First-principles data

compound	case	functional	DOS near EF (about ±0.2 eV) [states/eV per atom]
HfPd2In	thin film exposing the (110) face, thickness ≈ 10 Å	hybrid DFT (HSE06)	0.406